Simulation summary

Within HSE06@PBE, KF (110) (space group Fm-3m) (film 20.6 angstroms in thickness) is found to have an electron affinity of 0.75 eV. Within DFT-PBEsol, LiNiP2O7 (space group C2) is found to have a density of states within about 0.4 eV of the Fermi level of 0.249 states/eV per atom, a spin polarisation near the Fermi level of 45.64 % and a largest spin moment on one atom of 0.823 μB. Within DFT-PBE, WGeSi (100) (space group I4mm) (film 8.1 angstroms in thickness) is found to have a density of states within about 0.2 eV of the Fermi level of 0.548 states/eV per atom. Within MACE-MPA-0 (machine-learned potential), SnPtS4 (space group C2/m) (remark: doubtful: it includes the strain energy of another functional's geometry) is found to have a formation energy of -0.35 eV per atom.